r2SCAN run on La₃Ir₀.₇₅Nb₀.₂₅O₇ (Cmcm, no. 63), chemically disordered alloy finished: enthalpy of formation = -3.04 eV/atom
r2SCAN run on RbGaCr₂O₈(11-2) surface (C2/m, no. 12), top layer O, then O and 2 O finished: specific surface energy = 0.29 J/m^2
r2SCAN with HSE06 band edges run on Bi₁₀O₁₂(SeO₄)₃ (C2, no. 5), O vacancy (VO), Wyckoff position 4c at (0.22, 0.28, 0.31), chemical potentials set by the host's decomposition phases finished: defect formation energy at the valence band maximum (q = +2) = -2.26 eV
r2SCAN run on carbon (C) (Fd-3m, no. 227), Mg-vacancy complex (VC–MgC) (remark: Mg_C–v_C(-4) may not be converged) finished: E_bind for (Mg_C-V_C)⁻⁴ from Mg_C⁻² + V_C⁻² (positive means attraction) = 6.06 eV
r2SCAN+U run on åkermanite-type Ba₂CoGe₂O₇(110) surface, top layer Ba, then 2 O, from the bulk band edges finished: CBM depth below vacuum = 1.05 eV
r2SCAN run on HfSb(100) surface (P2₁3, no. 198), top layer HfSb, then HfSb finished: specific surface energy = 1.10 J/m^2
r2SCAN with HSE06 band edges run on Be2GeSiAs4 (I-4, no. 82), Ce replacing Ge, at the chemical potential limit most favorable to the defect finished: defect formation energy at mid-gap = 3.13 eV
r2SCAN+rVV10 with HSE06 band edges run on Mg3Te2Se (Cc), Te on Se's site, in the growth that favours it most finished: defect formation energy at the valence band maximum (q = +1) = -0.13 eV, defect formation energy at the valence band maximum (q = 0) = 0.01 eV
r2SCAN run on CuIn2PS2 (I-4m2), (116) surface, ending in InS over CuP finished: isotropic surface stress f (tensile positive) = 0.2 N/m
HSE06 run on CuAl0.9Sc0.1O2 (P63/mmc), random alloy finished: Ec(k ≈ (0.47, 0, 0)) − E_VBM = 3.70 eV
r2SCAN+rVV10 run on Ba₂MgBiSb(100) surface (Cmc2₁, no. 36), top layer Ba₂MgBiSb, then Ba₂MgBiSb finished: specific surface energy = 0.80 J/m^2
r2SCAN with HSE06 band edges run on ilmenite-type CuVO₃ (R-3, no. 148), N replacing O (N_O), defect formation energy minimized over growth conditions finished: defect formation energy at the valence band maximum (q = 0) = 3.20 eV, defect formation energy at the valence band maximum (q = -1) = 3.33 eV
DD-RSH-CAM run on CsTa₃O₆(SeO₃)₂ (P-3m1, no. 164), O vacancy (VO), Wyckoff site 6i, x = 0.49, y = 0.51, z = 0.82 (remark: further charges may be stable) finished: E(+2/+1) - E_VBM = 3.68 eV, E_CBM - E(+2/+1) = 2.10 eV, E(+1/0) - E_VBM = 3.70 eV, E_CBM - E(+1/0) = 2.08 eV
r2SCAN run on Nd₂Ni₂In(100) surface (P4/mbm, no. 127), top layer Nd, then Ni finished: isotropic surface stress f (tensile positive) = 1.0 N/m
DD-RSH-CAM run on natrotantite (Na₂Ta₄O₁₁), H interstitial (Hᵢ) finished: E(+1/−1) - E_VBM = 5.07 eV, E_CBM - E(+1/−1) = 1.13 eV
r2SCAN run on CuInSiS4 (I-4), self-trapped hole finished: energy gain of the trapped state over the delocalized state = 0.05 eV, Et − Ev = 0.25 eV, distortion energy E_dist = 0.20 eV
r2SCAN+rVV10 run on Ba₂BiInS₅ (Cmc2₁, no. 36) finished: computed energy band gap = 1.80 eV; vs experiment: band gap = 1.55 eV
HSE06 run on kyawthuite (BiSbO4) (C2/c), Bi vacancy finished: E(+3/+2) - E_VBM = 0.66 eV, E_CBM - E(+3/+2) = 3.64 eV, E(+2/+1) - E_VBM = 0.68 eV, E_CBM - E(+2/+1) = 3.61 eV, E(+1/0) - E_VBM = 1.45 eV, E_CBM - E(+1/0) = 2.85 eV
HSE06 run on TlGa2PaCl8 (P2/m) finished: computed band gap energy Eg of the free-standing monolayer = 2.19 eV
r2SCAN with HSE06 band edges run on Pb2(SO4)F2 (C2/c), dysprosium-on-lead substitution finished: full width at half maximum of the emission band at room temperature for hole capture at charge -1 = 0.60 eV
r2SCAN with HSE06 band edges run on lanthanum aluminate (LaAlO₃) (Cmcm, no. 63), Al self-interstitial (Alᵢ), defect formation energy minimized over growth conditions (remark: further charges may be stable) finished: defect formation energy at the valence band maximum (q = +3) = -10.19 eV, defect formation energy at the valence band maximum (q = +2) = -5.67 eV, defect formation energy at the valence band maximum (q = +1) = -1.44 eV
HSE06 run on tetragonal scheelite bismuth vanadate (I4₁/a, no. 88), Bi vacancy (Vac_Bi) (remark: further charges may be stable) finished: E(+1/−3) - E_VBM = 0.67 eV, E_CBM - E(+1/−3) = 2.62 eV
r2SCAN run on Al₂.₅B₁.₅C₃ (R-3m, no. 166), chemically disordered alloy (remark: The cell didn't keep the structure that is given, since its atoms moved up to 1.0 Å from their sites, so its values are those of a distorted form) finished: E_mix = 88.9 meV per atom, regular solution parameter Ω = 0.664 eV per shared site, ρ_calc = 2.91 g/cm³, departure of the cell volume from Vegard's law (positive if larger) = 4.9 %
r2SCAN run on wurtzite gallium nitride (P6₃mc, no. 186), F-Ca pair (Fᵢ–Ca_Ga) (remark: Ca_Ga–F_i can rearrange into a lower defect; F_i can rearrange into a lower defect) finished: E_bind for (Ca_Ga-Fᵢ)⁻¹ from Ca_Ga⁻¹ + Fᵢ⁰ (positive means attraction) = 0.98 eV, E_bind for (Ca_Ga-Fᵢ)⁻² from Ca_Ga⁻¹ + Fᵢ⁻¹ (positive means attraction) = 0.26 eV